DFT results

crystal, symmetry, functional, remark, ΔHf [eV per atom]
Pt3TeSe4S, Cm, vdW-DF-C09, doubtful: it includes the strain energy of another functional's geometry, -0.3